Computed values

With r2SCAN, with independent particles, we obtain for Zr₂CuSi₄ in Cmcm, #63 a k_film(365 nm) of 2.72 and an index of refraction of the film at 365 nm of 3.06.
With r2SCAN+rVV10, with independent particles, we obtain for Sc₆NiTe₂ in P-62m, #189 a k_film(365 nm) of 2.17 and an index of refraction of the film at 365 nm of 2.42.
Calculations on Ca3V10O25 in P1 with r2SCAN+U with the gap of HSE06, with independent particles yield a k_film(365 nm) of 0.37 and an index of refraction of the film at 365 nm of 2.02.
With r2SCAN+U, with independent particles, we obtain for V₃(P₂O₇)₂ in P2₁/c, #14 a k_film(365 nm) of 0.19 and an index of refraction of the film at 365 nm of 1.89.
Calculations on YAu3Ga2 in Pnma with r2SCAN, with independent particles yield a k_film(365 nm) of 3.01 and an index of refraction of the film at 365 nm of 2.11.
Calculations on Bi₁₂ZnO₂₀ sillenite with r2SCAN, with independent particles yield a k_film(365 nm) of 0.33 and an index of refraction of the film at 365 nm of 2.93.
With r2SCAN, with independent particles, we obtain for LaCuAl₃ in I4mm, #107 a k_film(365 nm) of 3.19 and an index of refraction of the film at 365 nm of 2.06.
With r2SCAN+rVV10 with the gap of HSE06, with independent particles, we obtain for Zn₂VO₄ in P4₁22, #91 a k_film(365 nm) of 0.32 and an index of refraction of the film at 365 nm of 2.01.